Within PBEsol, LaPdAuSn2 (P4/nmm) is found to have a D(E) averaged from about 0.4 eV below to about 0.4 eV above EF of 0.425 states/eV per atom.